{"compound": "Lu4Sc2IrO12", "space_group": "P1", "method": "HSE06", "net spin moment [μ_B/atom]": 0.16}
{"compound": "Cs2PtSb2", "space_group": "Cmcm", "method": "revTPSS", "m_e* [m₀]": 0.30}
{"compound": "Na2AuGaF6", "space_group": "C2/m", "method": "PET-MAD-S 1.6 (machine-learned potential)", "min. optical phonon freq. at Γ (imag. as negative) [cm^-1]": 65.30}
{"compound": "CsKCd2As2", "space_group": "P3m1", "system": "using the CsKPb2As2 cell parameters", "method": "r2SCAN", "avg. NN distance r_NN [angstrom]": 2.893, "average nearest-neighbor distance at the 3-coordinate Cd site [angstrom]": 2.548}
{"compound": "PdPtGe", "space_group": "P63mc", "system": "+1.2% biaxial strain parallel to (0001)", "method": "TM", "near-Fermi-level density of states (DOS, window half-width ≈ 0.2 eV) [states/eV per atom]": 0.350}
{"compound": "SrGeS2O8", "space_group": "R-3m", "method": "r2SCAN", "volume per atom [Å3/atom]": 12.3}
{"compound": "Sr2LuInTe4", "space_group": "Cmmm", "system": "62% unlike-species pairs, P2/m ordering", "method": "PET-OMat-S (machine-learned potential)", "volume per atom [Å3/atom]": 36.1}
{"compound": "PbZrSe3", "space_group": "Pnma", "method": "PBEsol", "directionally averaged hole effective mass (harmonic mean) [m₀]": 0.635}
{"compound": "CdAl2B6", "space_group": "P6/mmm", "method": "LDA", "bulk modulus [GPa]": 188}
{"compound": "YGaH6", "space_group": "Fm-3m", "method": "HSE06", "theoretical band gap [eV]": 2.92}
{"compound": "Mg3Hg3Se4Te2", "space_group": "P3m1", "method": "r2SCAN", "elastic modulus C44 [GPa]": 12.13, "ν (Hill average)": 0.358, "aggregate compressional wave velocity V_P [km/s]": 3.334, "v_t (polycrystal) [km/s]": 1.569, "elastic Debye temperature θ_D [K]": 168.9}
{"compound": "Cd7S5Se2", "space_group": "C2/m", "method": "mBEEF", "remark": "doubtful: it includes the strain energy of another functional's geometry", "formation energy [eV per atom]": -0.54}
{"compound": "InTaNi2", "space_group": "P4/mmm", "method": "PET-OMat-S (machine-learned potential)", "volume per atom [Å3/atom]": 15.4}
{"compound": "Mg2CuAlS4", "space_group": "I-42m", "system": "using the Mg2CuAlSe4 cell parameters", "method": "PBEsol", "theoretical minimum direct energy gap [eV]": 1.278}
{"compound": "RbCuScF6", "space_group": "P312", "system": "using the RbCuAlF6 cell parameters", "method": "r2SCAN", "electron spin polarization in an energy window around E_F [%]": -100, "maximum atom-resolved spin moment [μ_B]": 0.773}
{"compound": "La3CrReO9", "space_group": "P-1", "method": "PBE+U", "theoretical gap between occupied and unoccupied bands at the sampled k-points (may overestimate the band gap, reported as 0 below 0.1 eV) [eV]": 0.90}
{"compound": "TlCuSnTe3", "space_group": "P21/m", "method": "PET-OMAD-S (machine-learned potential)", "min. optical phonon freq. at Γ (imag. as negative) [cm^-1]": 21.38}
{"compound": "VMo3SSe7", "space_group": "P3m1", "method": "LDA", "maximum atom-resolved spin moment [μ_B]": 0.773}
{"compound": "η-AuSn4", "space_group": "Ccce", "system": "+2.4% uniaxial strain parallel to [100]", "method": "SevenNet-l3i5 (machine-learned potential)", "strain-induced change in total energy [meV atom⁻¹]": 1.027, "axial stress under uniaxial loading (tensile positive) [GPa]": 0.521}
{"compound": "Bi2FeAlO6", "space_group": "P4/mmm", "method": "r2SCAN", "net spin moment [μ_B/atom]": 0.50}
{"compound": "Pt5Cu2Ni", "space_group": "R-3m", "method": "MACE-MPA-0 (machine-learned potential)", "elastic modulus C11 [GPa]": 278.1, "elastic modulus C12 [GPa]": 181.9, "elastic modulus C13 [GPa]": 140.6, "elastic modulus C33 [GPa]": 327.9, "elastic modulus C44 [GPa]": 10.68}
{"compound": "YAgCuIn", "space_group": "F-43m", "method": "HSE06", "near-Fermi-level density of states (DOS, window half-width ≈ 0.2 eV) [states/eV per atom]": 0.247, "average electron speed at the Fermi level [10⁵ m/s]": 9.135}
{"compound": "niobium(IV) carbide (NbC)", "space_group": "P63/mmc", "method": "r2SCAN", "v_t (polycrystal) [km/s]": 4.575, "elastic Debye temperature θ_D [K]": 677.4, "lab value": "NbC (Fm-3m): Debye temperature = 742 K (from elastic constants, per gram-atom basis, average or preferred value)"}
{"compound": "Hg6S4SeTe", "space_group": "Cm", "method": "Stillinger-Weber (force field)", "min. optical phonon freq. at Γ (imag. as negative) [cm^-1]": 39.49}
{"compound": "PbSnTe2", "space_group": "P4/mmm", "method": "LDA", "Hill shear modulus [GPa]": 31.08, "aggregate Young's modulus Y (VRH) [GPa]": 77.26, "elastic modulus C11 [GPa]": 89.93, "elastic modulus C12 [GPa]": 56.33, "elastic modulus C13 [GPa]": 3.52, "elastic modulus C33 [GPa]": 144.4}
{"compound": "Na2AlBO4", "space_group": "I-4", "method": "PBEsol", "m_e* [m₀]": 0.46}
{"compound": "BaAuSn", "space_group": "P63/mmc", "method": "LDA (VWN)", "remark": "doubtful: it includes the strain energy of another functional's geometry", "ΔE relative to P-6m2 [meV atom⁻¹]": 22.40}
{"compound": "Ca2YTe3", "space_group": "P-3m1", "method": "LDA", "min. optical phonon freq. at Γ (imag. as negative) [cm^-1]": 77.25}
{"compound": "HfZr2Pt4As4", "space_group": "I-42m", "method": "PET-OMAD-S (machine-learned potential)", "remark": "without LO-TO splitting", "top zone-centre optical mode [cm^-1]": 236}
{"compound": "Ge3Si2C", "space_group": "P3m1", "system": "at 4 GPa", "method": "HSE06", "theoretical band gap [eV]": 0.00}
{"compound": "MgMnSi", "space_group": "P4/nmm", "system": "+1.2% uniaxial strain along [001]", "method": "HSE06", "net spin moment [μ_B/atom]": 1.08}
{"compound": "V2Pt2Se7Te", "space_group": "P3m1", "system": "spins ferromagnetic", "method": "HSE06+D3(BJ)", "remark": "doubtful: it includes the strain energy of another functional's geometry", "formation energy [eV per atom]": -0.57}